According to rev-vdW-DF2, the reaction MoCl4* + AlH3* → AlH3Cl* + MoCl3* on Mo(110) (remark: this method puts whole depositions too far uphill; a bond is so stretched that an adsorbate may be little more than its pieces) has a reaction energy (each species adsorbed separately) of 0.73 eV.
According to rev-vdW-DF2, the reaction RhF6* + Al* → RhF5* + AlF* on Al/Rh-terminated RhAl(110) (remark: this method puts whole depositions too far uphill) has a reaction energy (each species adsorbed separately) of -4.72 eV.
According to r2SCAN+rVV10, the reaction SiH3* → SiH* + H2(g) (elimination from an adsorbed fragment; the group's H leaves with one of its own H atoms) at the two atoms of one dimer (Si-SiH3 and Si-H) on otherwise H-covered Si(001)-2×1 (2.36 nm² cell) (remark: not checked against measurements) has a reaction energy (to the separated products) of 2.08 eV, a reaction energy (to the adsorbed products, before desorption) of 2.03 eV and a desorption energy of the gaseous product of 0.05 eV.
At the RPBE//rev-vdW-DF2 level, the reaction Ti(CH3NCH2)(N(CH3)2)Cl2* → Ti(N(CH3)2)Cl2* + CH3NCH2* on Al-terminated Al3Ti(110) (remark: this method puts whole depositions too far uphill) shows a reaction energy (each species adsorbed separately) of 0.10 eV.
At the RPBE//rev-vdW-DF2 level, the CF₃C(O)₂CHC(CF₃)O* fragmentation step giving CHC(CF₃)O* + CF₃C(O)O* on an Ru(0001) slab (remark: not checked against measurements) shows a reaction energy (each species adsorbed separately) of -1.29 eV.
According to rev-vdW-DF2//r2SCAN+rVV10, the reaction F* + RuO4 → RuO4F* (bound by one of its O in the place of that F) on amorphous SiO₂ slab terminated by 4.1 F per nm² (1.45 nm² periodic slab model) (remark: not checked against measurements; one patch of a glass that a learned potential made; the product is barely a minimum; the slab has a lower form) has a reaction energy (from the separated reactants to the adsorbed products) of 1.12 eV.
According to optB88-vdW//rev-vdW-DF2, the reaction CHCO* → CH* + CO* on Rh(211) (remark: not checked against measurements) has a reaction energy (each species adsorbed separately) of -0.80 eV.
According to optB88-vdW//rev-vdW-DF2, the reaction Ir(hfac)* → Ir(CF3C(O)CC(CF3)O)* + H* on Ir(211) (hfac: hexafluoroacetylacetonate) (remark: this method puts whole depositions too far uphill) has a reaction energy (each species adsorbed separately) of -0.21 eV.
At the r2SCAN+rVV10//rev-vdW-DF2 level, the reaction Al(dmap)* → Al* + dmap* on Cu(111) (dmap: 1-dimethylamino-2-propoxide) (remark: this method puts whole depositions too far uphill) shows a reaction energy (each species adsorbed separately) of 1.59 eV.
According to rev-vdW-DF2, the surface reaction MoCl₂* + H* → MoCl* + HCl* on the Si-terminated (112) surface of tetragonal MoSi₂ (remark: this method puts whole depositions too far uphill) has a reaction energy (each species adsorbed separately) of 1.56 eV.
According to RPBE//rev-vdW-DF2, the adsorbed-state dissociation Al(N(CH₃)₂)(C₂H₅)₂* → Al(C₂H₅)₂* + N(CH₃)₂* on Al₃Sc(111) terminated by both Al and Sc (remark: this method puts whole depositions too far uphill) has a reaction energy (each species adsorbed separately) of 0.01 eV.
According to rev-vdW-DF2, the reaction MoNCl* + H* → MoN* + HCl* on Mo/N-terminated β-Mo2N(001) (remark: this method puts whole depositions too far uphill) has a reaction energy (each species adsorbed separately) of 2.61 eV.
At the RPBE//rev-vdW-DF2 level, the reaction Al(C2H5)2(Cp)* → Al(C2H5)(Cp)* + C2H5* on Al-terminated RuAl(100) (remark: this method puts whole depositions too far uphill) shows a reaction energy (each species adsorbed separately) of -0.04 eV.
At the r2SCAN+rVV10//rev-vdW-DF2 level, the surface reaction WF₂* + H* → WF* + HF* on the Si-terminated (112) surface of tetragonal WSi₂ (remark: this method puts whole depositions too far uphill) shows a reaction energy (each species adsorbed separately) of 0.87 eV.
At the rev-vdW-DF2 level, the reaction Ni(CH2CHCH2)(Cp)* → Ni(CH2CHCH2)* + (Cp)* on Al/Ni-terminated NiAl(110) precovered with 12.8 Al per nm² (periodic surface cell of 0.94 square nanometres) (remark: this method puts whole depositions too far uphill; the surface itself rearranges) shows a reaction energy (each species adsorbed separately) of -2.25 eV.